First-principles data

| crystal | space group | theory | theoretical direct band gap [eV] |
|---|---|---|---|
| B4N3P | Pmm2 | GGA-PBE | 0.436 |